Computed values

K2TiMoO6 in I4mm / r²SCAN / calculated band gap: 1.37 eV
Ca3Hg3Sb4 in Cm / r²SCAN / calculated band gap: 0.00 eV
MgGe in P4/mmm / r²SCAN / hyperbolic bandwidth: 0.55 eV / C* value in CIELAB colour space: 18 / perceptual lightness L*: 90 / a* value: -12 / b* color value (+ yellow, − blue): 14 / smallest eigenvalue of the plasma frequency tensor: 7.89 eV
(312)-oriented La2BiO2 surface in Cmcm / r²SCAN / surface energy σ: 0.68 J/m^2